DFT results

compound & space group & theory & formation energy [eV/atom] \\
\hline
BaSr$_2$Te$_3$ & P-3m1 & r2SCAN+D3(BJ) & -2.1 \\
AlPSiS & P3m1 & MACE-MPA-0+D3(BJ) (machine-learned potential) & -0.5 \\